DFT results

With RPBE, we obtain for Ti substituting for Ni at the coincidence interface of NiAl(110) with bcc Ta(110) (one solute atom per 0.70 nm², matched at 2:3 surface cells, rotated by 0°, Ta strained by 0.1% and 0.1%) (remark: the same calculation in r2SCAN missed its lab check; an idealized interface, with no sites tried inside the Ta; the conductor would break within itself first) a Δ(2γ_int) per solute atom in the Rice-Wang model, solute on the NiAl fracture surface (negative = embrittling) of 0.10 eV. Calculations on aluminum segregated at the Ir(111)∥TiN(001) coincidence interface (area per solute 1.02 nm², supercell with 16:11 surface cells, rotation angle 4.3°, in-plane strains in TiN of 3.6% and 0.3%) with PBEsol (remark: the same calculation in r2SCAN missed its lab check; an idealized interface, with no sites tried inside the TiN) yield a Rice-Wang change in work of separation per solute atom, solute on the Ir fracture surface (negative if embrittling) of -0.33 eV. With RPBE, we obtain for fcc Cu symmetric tilt Σ5 (210)/[001] GB with Cr solute (one impurity atom per 0.86 nm²) (remark: only its sign in r2SCAN was checked against measurements) a change in ideal work of separation per segregant atom, Rice-Wang thermodynamic model, segregant at its most favourable site on either fracture surface (negative if embrittling) of 0.33 eV. With r²SCAN, we obtain for Ru at the Rh/TaN coincidence phase boundary, (111) plane of Rh against the Ta-terminated (0001) plane of WC-type TaN (area per solute 1.00 nm², supercell with 16:13 surface cells, rotation angle 13.9°, in-plane strains in TaN of 1.5% and 1.5%) (remark: this method missed its lab check; an idealized interface, with no sites tried inside the TaN; the host has moments that may be an artifact; the conductor would break within itself first) a Δ(2γ_int) per solute atom in the Rice-Wang model, solute on the TaN fracture surface (negative = embrittling) of -0.58 eV and a solute effect on work of separation, ΔW_sep per unit area, solute on the TaN cleavage surface of -0.09 J m⁻². Calculations on Mn at the Ir/TaN coincidence phase boundary, (111) plane of Ir against the N-terminated (0001) plane of WC-type TaN (area per solute 1.02 nm², supercell with 16:13 surface cells, rotation angle 13.9°, in-plane strains in TaN of 2.7% and 2.7%) with RPBE (remark: the same calculation in r2SCAN missed its lab check; an idealized interface, with no sites tried inside the TaN; the fracture surfaces are metastable) yield a Rice-Wang change in work of separation per solute atom, solute on the Ir fracture surface (negative if embrittling) of -0.82 eV. Calculations on W at the coincidence interface of Cu(111) with Ta-terminated trigonal Ta2N(0001) (one solute atom per 0.72 nm², matched at 13:9 surface cells, rotated by 13.9°, Ta2N strained by -1.2% and -1.2%) with RPBE (remark: the same calculation in r2SCAN missed its lab check; an idealized interface, with no sites tried inside the Ta2N; the conductor would break within itself first) yield a Δ(2γ_int) per solute atom in the Rice-Wang model, solute on the Ta₂N fracture surface (negative = embrittling) of 0.62 eV. Calculations on La at the Σ3 (111)[1-10] symmetric tilt grain boundary in bcc Mo (one solute atom per 0.69 nm²) with PBEsol (remark: only its sign in r2SCAN was checked against measurements) yield a ΔW_sep per solute atom (Rice-Wang), as-cleaved solute site, negative for embrittlement of -1.06 eV. With PBEsol, we obtain for the B_Si substitutional defect at the coincidence-site-lattice interface of Si-terminated CoSi₂(111) and Ti(0001) (areal solute density 1/0.86 nm⁻², commensurate 7:12 surface cells, θ = 10.9°, ε(Ti) = -2.2%, -2.2%) (remark: the same calculation in r2SCAN missed its lab check; an idealized interface, with no sites tried inside the Ti; the partner has distorted; the fracture surfaces are metastable; may depend strongly on the coverage; the interface was relaxed in a higher electronic state; the conductor would break within itself first) a Rice-Wang change in work of separation per solute atom, solute on the Ti fracture surface (negative if embrittling) of 1.24 eV. Calculations on W_Al at the CSL interface between NiAl(110) and wurtzite AlN(0001̄) with N termination of the AlN (area per solute 0.93 nm², supercell with 8:11 surface cells, rotation angle 12.4°, in-plane strains in AlN of 3.7% and -2.7%) with RPBE (remark: the same calculation in r2SCAN missed its lab check; an idealized interface, with no sites tried inside the AlN; the conductor would break within itself first) yield a Δ(2γ_int) per solute atom in the Rice-Wang model, solute on the NiAl fracture surface (negative = embrittling) of 0.03 eV. Calculations on Cu on the W site at the coincidence interface between tetragonal WSi₂(110) and Ta-terminated TaN(0001) in the WC structure (area per solute 0.71 nm², supercell with 4:9 surface cells, rotation angle 0.2°, in-plane strains in TaN of 3.1% and 2.3%) with PBEsol (remark: the same calculation in r2SCAN missed its lab check; an idealized interface, with no sites tried inside the TaN; the conductor would break within itself first) yield a Δ(2γ_int) per solute atom in the Rice-Wang model, solute on the TaN fracture surface (negative = embrittling) of 0.48 eV. With r²SCAN, we obtain for Mn substituting for Sc at the coincidence interface of Al3Sc(111) with Ti-terminated TiN(111) (one solute atom per 0.87 nm², matched at 1:4 surface cells, rotated by 0°, TiN strained by -3.4% and -3.4%) (remark: this method missed its lab check; an idealized interface, with no sites tried inside the TiN; the conductor would break within itself first) a Δ(2γ_int) per solute atom in the Rice-Wang model, solute on the Al₃Sc fracture surface (negative = embrittling) of 0.33 eV and a solute effect on work of separation, ΔW_sep per unit area, solute on the Al₃Sc cleavage surface of 0.06 J m⁻². With PBEsol, we obtain for interstitial C at the coincidence interface of Al3Sc(111) with N-terminated WC-type TaN(0001) (one solute atom per 0.87 nm², matched at 1:4 surface cells, rotated by 0°, TaN strained by -1.6% and -1.6%) (remark: the same calculation in r2SCAN missed its lab check; an idealized interface, with no sites tried inside the TaN; the conductor would break within itself first; the fracture surfaces are metastable) a Δ(2γ_int) per solute atom in the Rice-Wang model, solute on the Al₃Sc fracture surface (negative = embrittling) of -0.57 eV. Calculations on NiSi (MnP-type), (101) twin boundary, W on Si site (one impurity atom per 1.01 nm²) with r²SCAN (remark: not checked against measurements; the fracture surfaces are metastable; may depend strongly on the coverage) yield a ΔW_sep per solute atom (Rice-Wang), as-cleaved solute site, negative for embrittlement of 0.34 eV, a ΔW_sep per unit area, no solute redistribution after cleavage of 0.05 J m⁻² and a solute segregation energy to the free surface of NiSi, substitutional bulk reference, no migration to another surface site after cleavage (negative favours segregation) of -1.05 eV. With r²SCAN, we obtain for interstitial Al at the Σ5 (210)[001] symmetric tilt grain boundary in rock-salt TiN (one impurity atom per 0.80 nm²) (remark: not checked against measurements) a change in ideal work of separation per segregant atom, Rice-Wang thermodynamic model, segregant at its most favourable site on either fracture surface (negative if embrittling) of -1.11 eV, a segregation-induced change in ideal work of fracture per unit area, solute at its most stable site on either fracture surface of -0.22 J m⁻² and a surface binding energy of the solute with respect to an interstitial site in bulk TiN, most stable site on either fracture surface, negative for binding of -8.46 eV. Calculations on W substituted at Sc sites of the Al₃Sc(111)/graphene bilayer coincidence interface (0.87 nm² per solute atom, 3:16 coincidence of surface unit cells, 30° in-plane rotation, strain in graphene of 1.8% and 1.8%) with RPBE+D4 (remark: the same calculation in r2SCAN missed its lab check; an idealized interface, with no sites tried inside the graphene) yield a Δ(2γ_int) per solute atom in the Rice-Wang model, solute on the Al₃Sc fracture surface (negative = embrittling) of 0.07 eV. With PBEsol, we obtain for Ti substituting for Ni at the coincidence interface of Si-terminated NiSi2(111) with O-terminated α-quartz SiO2(0001) (one solute atom per 0.88 nm², matched at 7:4 surface cells, rotated by 19.1°, SiO2 strained by 2.4% and 2.4%) (remark: the same calculation in r2SCAN missed its lab check; an idealized interface, with no sites tried inside the SiO2; the partner has distorted; the two sides sheared, so it depends on the coverage; the conductor would break within itself first; the bare oxygen-rich face may have a lower form) a Δ(2γ_int) per solute atom in the Rice-Wang model, solute on the NiSi₂ fracture surface (negative = embrittling) of -1.02 eV. Calculations on Mo at the Cu/TaN coincidence phase boundary, (111) plane of Cu against the Ta-terminated (0001) plane of WC-type TaN (area per solute 0.66 nm², supercell with 4:3 surface cells, rotation angle 30°, in-plane strains in TaN of -0.6% and -0.6%) with RPBE (remark: the same calculation in r2SCAN missed its lab check; an idealized interface, with no sites tried inside the TaN; the conductor would break within itself first) yield a Δ(2γ_int) per solute atom in the Rice-Wang model, solute on the TaN fracture surface (negative = embrittling) of 0.15 eV. With RPBE, we obtain for Cr at the coincidence interface of Ru(0001) with Ta-terminated WC-type TaN(0001) (one solute atom per 1.01 nm², matched at 16:13 surface cells, rotated by 13.9°, TaN strained by 2.2% and 2.2%) (remark: the same calculation in r2SCAN missed its lab check; an idealized interface, with no sites tried inside the TaN; the conductor would break within itself first) a Δ(2γ_int) per solute atom in the Rice-Wang model, solute on the TaN fracture surface (negative = embrittling) of 0.48 eV. Calculations on Ge at the Mo/TaN coincidence phase boundary, (110) plane of Mo against the Ta-terminated (0001) plane of WC-type TaN (area per solute 1.05 nm², supercell with 15:14 surface cells, rotation angle 0.4°, in-plane strains in TaN of 1.4% and -0.7%) with PBEsol (remark: the same calculation in r2SCAN missed its lab check; an idealized interface, with no sites tried inside the TaN) yield a Δ(2γ_int) per solute atom in the Rice-Wang model, solute on the TaN fracture surface (negative = embrittling) of -0.54 eV. Calculations on interstitial F at the metastable form of the coincidence interface of Si-terminated NiSi2(111) with N-terminated TiN(111) (area per solute 0.88 nm², supercell with 7:12 surface cells, rotation angle 10.9°, in-plane strains in TiN of -2.8% and -2.8%) with RPBE (remark: the same calculation in r2SCAN missed its lab check; an idealized interface, with no sites tried inside the TiN; the clean interface may be only metastable; the fracture surfaces are metastable; the conductor would break within itself first) yield a Δ(2γ_int) per solute atom in the Rice-Wang model, solute on the TiN fracture surface (negative = embrittling) of -1.78 eV. With RPBE, we obtain for W solute at the CSL-matched Cu(111)‖Ti(0001) interface (areal solute density 1/0.66 nm⁻², commensurate 4:3 surface cells, θ = 30°, ε(Ti) = -0.6%, -0.6%) (remark: the same calculation in r2SCAN missed its lab check; an idealized interface, with no sites tried inside the Ti; the conductor would break within itself first) a Rice-Wang change in work of separation per solute atom, solute on the Cu fracture surface (negative if embrittling) of 0.80 eV. Calculations on magnesium at the coincidence-lattice interface of iridium (111) with the aluminum-terminated (0001) face of α-phase Al₂O₃ (area per solute 0.77 nm², supercell with 3:1 surface cells, rotation angle 30°, in-plane strains in Al₂O₃ of -1.1% and -1.1%) with PBEsol (remark: the same calculation in r2SCAN missed its lab check; an idealized interface, with no sites tried inside the Al2O3; the cell's two interfaces act on each other across the thin layer) yield a Rice-Wang change in work of separation per solute atom, solute on the Ir fracture surface (negative if embrittling) of -0.38 eV. With r²SCAN, we obtain for Pt at the Mo(110)/TiN(111) coincidence interface with Ti-terminated TiN (area per solute 0.98 nm², supercell with 14:13 surface cells, rotation angle 0.8°, in-plane strains in TiN of 0.2% and -2.7%) (remark: this method missed its lab check; an idealized interface, with no sites tried inside the TiN) a Δ(2γ_int) per solute atom in the Rice-Wang model, solute on the TiN fracture surface (negative = embrittling) of -0.44 eV and a solute effect on work of separation, ΔW_sep per unit area, solute on the TiN cleavage surface of -0.07 J m⁻². With RPBE, we obtain for the Mn-for-Al substitution at the Σ11 (113) symmetric [11̄0] tilt GB in Al₃Sc (L1_2) (one impurity atom per 1.11 nm²) (remark: not checked against measurements) a change in ideal work of separation per segregant atom, Rice-Wang thermodynamic model, segregant at its most favourable site on either fracture surface (negative if embrittling) of 0.17 eV. Calculations on Cl solute at the CSL-matched Cu(111)‖Mo(110) interface (areal solute density 1/1.11 nm⁻², commensurate 10:8 surface cells, θ = 5.3°, ε(Mo) = 0.3%, -1.7%) with RPBE (remark: the same calculation in r2SCAN missed its lab check; an idealized interface, with no sites tried inside the Mo; the conductor would break within itself first) yield a Rice-Wang change in work of separation per solute atom, solute on the Mo fracture surface (negative if embrittling) of -3.85 eV. Calculations on W (bcc) sigma-5 (310)[001] symmetric tilt boundary containing Cl (one impurity atom per 0.79 nm²) with PBEsol (remark: only its sign in r2SCAN was checked against measurements) yield a change in ideal work of separation per segregant atom, Rice-Wang thermodynamic model, segregant at its most favourable site on either fracture surface (negative if embrittling) of -5.02 eV. With r²SCAN, we obtain for interstitial C in the Σ9 (221)[11̄0] symmetric tilt GB of CsCl-structure RuAl (one impurity atom per 0.80 nm²) (remark: not checked against measurements; the fracture surfaces are metastable; the host has moments that may be an artifact) a change in ideal work of separation per segregant atom, Rice-Wang thermodynamic model, segregant at its most favourable site on either fracture surface (negative if embrittling) of -0.57 eV, a segregation-induced change in ideal work of fracture per unit area, solute at its most stable site on either fracture surface of -0.11 J m⁻² and a surface binding energy of the solute with respect to an interstitial site in bulk RuAl, most stable site on either fracture surface, negative for binding of -1.54 eV. Calculations on Cu at the coincidence interface of W(001) with TiN(001) (one solute atom per 0.80 nm², matched at 8:9 surface cells, rotated by 45°, TiN strained by -0.2% and -0.2%) with RPBE (remark: the same calculation in r2SCAN missed its lab check; an idealized interface, with no sites tried inside the TiN) yield a Rice-Wang change in work of separation per solute atom, solute on the W fracture surface (negative if embrittling) of -0.31 eV. With RPBE, we obtain for Sn at the Σ5 (001) twist grain boundary in fcc Ir (one impurity atom per 0.74 nm²) (remark: only its sign in r2SCAN was checked against measurements) a ΔW_sep per solute atom (Rice-Wang), as-cleaved solute site, negative for embrittlement of -1.50 eV. Calculations on the Σ3 (111)[11̄0] symmetric tilt CSL boundary in CsCl-type IrAl with Al substituted by Zn (one impurity atom per 0.62 nm²) with RPBE (remark: not checked against measurements; the fracture surfaces are metastable) yield a change in ideal work of separation per segregant atom, Rice-Wang thermodynamic model, segregant at its most favourable site on either fracture surface (negative if embrittling) of -0.08 eV. With r²SCAN+rVV10, we obtain for interstitial F at the coincidence interface of C54 TiSi2(001) with two sheets of graphene (one solute atom per 0.59 nm², matched at 1:4 surface cells, rotated by 0.1°, graphene strained by -2.8% and -3.4%, with a the shortest axis and c the longest) (remark: the same calculation in r2SCAN missed its lab check; an idealized interface, with no sites tried inside the graphene; the fracture surfaces are metastable) a Δ(2γ_int) per solute atom in the Rice-Wang model, solute on the TiSi₂ fracture surface (negative = embrittling) of -0.96 eV and a solute effect on work of separation, ΔW_sep per unit area, solute on the TiSi₂ cleavage surface of -0.26 J m⁻². With PBEsol, we obtain for Mn on the Si site at the coincidence interface between tetragonal MoSi₂(110) and Ti-terminated TiN(111) (area per solute 0.71 nm², supercell with 4:9 surface cells, rotation angle 0.1°, in-plane strains in TiN of 0.9% and 0.6%) (remark: the same calculation in r2SCAN missed its lab check; an idealized interface, with no sites tried inside the TiN; the conductor would break within itself first) a Δ(2γ_int) per solute atom in the Rice-Wang model, solute on the TiN fracture surface (negative = embrittling) of 1.35 eV.